Crystal  Space group  Functional  Result
tetragonal Ag₃Zn₂Al  P4/mmm  DFT-r2SCAN  principal EFG component V_zz at the Zn site 0.37 ×10²¹ V/m²; quadrupole asymmetry parameter for zinc 0.00; Zn quadrupolar coupling constant C_Q (absolute value) 1.09 MHz; highest pure quadrupole resonance frequency of zinc 0.327 MHz; principal EFG component V_zz at the Al site -0.39 ×10²¹ V/m²; quadrupole asymmetry parameter for aluminum 0.00
orthorhombic Y₂Au₅Zn₃  Cmc2₁  DFT-r2SCAN  theoretical energy band gap 0.00 eV